Simulation summary

compound  symmetry  system  functional  median mean free path of heat-carrying phonons [nm]  median v_g of heat-carrying phonons [km s⁻¹]  thermal-conductivity-weighted median phonon lifetime [ps]
gallogermanate iodide sodalite (Na4Ga3Ge3O12I)  -  at 300 K  r2SCAN  68  2.0  18
CuMg2(PO4)2  #2  at 300 K  r2SCAN  47  3.3  12
3R-LaCuO2  -  at 300 K  r2SCAN  190  3.0  61
ZnPtF6  #148  at 600 K  r2SCAN  10  2.5  4.0
Al(IO3)3  #173  at 300 K  r2SCAN  29  2.2  12
α-Cu3V2O8  #2  at 600 K  r2SCAN  3.5  2.3  1.5
InS  #58  at 300 K  r2SCAN  92  1.9  43
Ti2Fe3Sb2  R3m  at 600 K  r2SCAN  18  2.9  5.9
CuPt-ordered In2AsP  R3m  at 300 K  r²SCAN+rVV10  640  2.3  300
CsNdTe2  #166  at 300 K  r²SCAN+rVV10  15  1.5  10
ZrSnO4  #119  at 300 K  r2SCAN  47  3.3  13
KLaS2  #166  at 600 K  r²SCAN+rVV10  10  2.3  4.3